Computed values

Q: What does r2SCAN give for AgBiP2Se6 (P312)?
A: The net moment is 0.00 μB/atom.

Task: estimate the AMSET without the carriers' screening of phonons (r2SCAN's bands fitted to HSE06's, with spin-orbit coupling) result for TlYTe2 (R-3m) (temperature: 600, bands: hse06, carriers: holes, doping: 19).
Answer: Seebeck coefficient with 10¹⁹ holes per cm³ at 600 K by AMSET 190 μV/K, peak power factor with holes at 600 K by AMSET 3.1 μW/(cm K²), peak power factor with holes at 600 K by AMSET along the best axis 3.8 μW/(cm K²), ratio of the best axis's peak power factor with holes at 600 K by AMSET to the worst axis's at that doping 1.3 and peak figure of merit with holes at 600 K for an assumed lattice 0.16

Q: What does r2SCAN+rVV10 give for the (100) surface of HfTi2O6 (I41/amd)?
A: The surface energy is 1.02 J/m2.

Q: What does r2SCAN give for NiO2 (Pnnm)?
A: The density is 5.89 g/cm³, the cohesive energy is 4.23 eV/atom and the states at Fermi level is 0.21 per eV per atom.

Task: estimate the r2SCAN result for the monoclinic TaBeB(1 0 1) surface (C2/m).
Answer: work function 4.76 eV

Task: estimate the r2SCANh result for triclinic NbSb₃O₇ (P1̄).
Answer: calculated least direct gap 3.27 eV, calculated band gap with spin-orbit coupling 3.24 eV, density 5.75 g/cm³ and energy above competing phases 58 meV/atom

Task: estimate the r2SCAN+rVV10, from the optical spectrum result for TiSBr (Pmmn).
Answer: plasma energy of the free electrons 1.54 eV

Q: What does r2SCAN, from the optical spectrum give for orthorhombic Ba₃LaSi₄ (Pmm2)?
A: The plasma energy of the free electrons is 1.88 eV.

Task: estimate the r2SCAN+rVV10 result for the (31-1) surface of Na2AgSb2 (C2/m).
Answer: work function 4.12 eV

Task: estimate the r2SCAN+rVV10, for the best-conducting or the mean polarisation result for YScTe6 (Pmmn).
Answer: energy of the lowest plasmon for the best-conducting or the mean polarisation 16.63 eV

Task: estimate the r2SCAN result for tetragonal Zr₂Fe (I4/mcm) (spin-unpolarized).
Answer: density 7.10 g/cm³, cohesive energy 5.30 eV/atom and states at Fermi level 0.791 per eV per atom

Task: estimate the r2SCAN+U result for Cs3NiO3 (P21/c).
Answer: volume 23.4 Å³/atom

Q: What does HSE06 give for MnAl4As4Se (R3m)?
A: The energy of formation is -0.68 eV/atom.

Task: estimate the r2SCAN+rVV10 result for orthorhombic SnAs₂ (Pbam) (temperature: 300).
Answer: mean lattice thermal conductivity with one isotope of each element at 300 K by the Boltzmann equation in r2SCAN 6.83 W/(m K), share of the heat-carrying phonons' scattering that is by four-phonon collisions at 300 K by the Boltzmann equation in r2SCAN 9.2 % and free path beyond which half of the heat is carried at 300 K by the Boltzmann equation in r2SCAN 49.8 nm

Q: What does r2SCAN, of the electrons alone, at long wavelengths give for monoclinic Sr₂PaP₃ (C2/m)?
A: The refractive index is 3.175 and the birefringence is 0.181.

Task: estimate the r2SCAN result for hexagonal TaRe₃C₂ (P6̄m2).
Answer: volume 12.0 Å³/atom

Task: estimate the r2SCAN result for tetragonal LuScPd₄SnGe (P4/mmm).
Answer: net moment 0.00 μB/atom

Task: estimate the r2SCAN result for SrLaZnTl (P-1).
Answer: energy of formation -0.40 eV/atom

Q: What does r2SCAN give for orthorhombic TiGe₇O₁₆ (Cmmm) (temperature: 300)?
A: The lattice thermal conductivity in its best direction at 300 K by the Boltzmann equation in r2SCAN is 30.19 W/(m K), the mean lattice thermal conductivity with one isotope of each element at 300 K by the Boltzmann equation in r2SCAN is 27.46 W/(m K), the share of the heat-carrying phonons' scattering that is by four-phonon collisions at 300 K by the Boltzmann equation in r2SCAN is 3.8 %, the free path beyond which half of the heat is carried at 300 K by the Boltzmann equation in r2SCAN is 72.6 nm, the lattice thermal conductivity along a at 300 K by the Boltzmann equation in r2SCAN is 24.86 W/(m K) and the lattice thermal conductivity along b at 300 K by the Boltzmann equation in r2SCAN is 24.70 W/(m K).

Q: What does r2SCAN+U give for cubic CoMnCr₄O₈ (F4̄3m)?
A: The density is 5.04 g/cm³ and the energy above competing phases is 1 meV/atom.

Task: estimate the r2SCAN+rVV10 result for rhombohedral Ag₂Sn₂Te₃ (R3̄m).
Answer: lowest optical vibration 34 cm⁻¹ and highest vibration at Γ, with the longitudinal shift 143 cm⁻¹

Q: What does r2SCAN+U give for MgCrV(PO4)2F2 (P-1)?
A: The density is 3.39 g/cm³ and the energy above competing phases is 39 meV/atom.

Q: What does r2SCAN, for the best-conducting or the mean polarisation give for tetragonal Ti₂Ni₂Sn (P4₂/mnm) (remark: above a zero of ε1 at 0.24 eV that is too damped to count)?
A: The energy of the lowest plasmon for the best-conducting or the mean polarisation is 16.38 eV.

Q: What does AMSET without the carriers' screening of phonons (r2SCAN's bands fitted to HSE06's, with spin-orbit coupling) give for rhombohedral LiZr₂Rh₂CuPbSn (R3m) (temperature: 600, bands: hse06, carriers: holes, doping: 19)?
A: The Seebeck coefficient with 10¹⁹ holes per cm³ at 600 K by AMSET is 537 μV/K, the peak power factor with holes at 600 K by AMSET is 81.4 μW/(cm K²), the peak power factor with holes at 600 K by AMSET along the best axis is 91.2 μW/(cm K²), the ratio of the best axis's peak power factor with holes at 600 K by AMSET to the worst axis's at that doping is 1.2 and the peak figure of merit with holes at 600 K for an assumed lattice is 2.07.

Task: estimate the r2SCAN+rVV10 result for hexagonal Y(O₂)F (P6̄m2).
Answer: energy of formation -2.75 eV/atom

Q: What does r2SCAN give for rhombohedral VW₆O₁₂ (R3̄)?
A: The energy of formation is -2.04 eV/atom.

Task: estimate the r2SCAN result for Cs3Ag (P-6m2) (no spin).
Answer: energy of formation 0.03 eV/atom

Q: What does r2SCAN give for CrAlB (Cmcm)?
A: The volume is 10.1 Å³/atom.

Q: What does HSE06 give for orthorhombic Zn₂PI (Pna2₁) (temperature: 300)?
A: The lattice thermal conductivity along c at 300 K by the Boltzmann equation in HSE06 is 0.69 W/(m K).

Q: What does HSE06 give for CdGaAsS (Pmm2) (carriers: holes) (remark: or more)?
A: The hole mass in HSE06, in the heaviest direction is 50 mₑ.

Q: What does r2SCAN give for hexagonal Sc₂WC₂N (P6₃/mmc)?
A: The bulk modulus is 252 GPa.

Q: What does Boltzmann transport with scattering in proportion to the density of states (r2SCAN's bands fitted to HSE06's, with spin-orbit coupling) give for rhombohedral Ca₇Sn₂Bi₂ (R3̄m) (temperature: 900, bands: hse06)?
A: The Seebeck coefficient without doping at 900 K, with scattering in proportion to the density of states is -432 μV/K.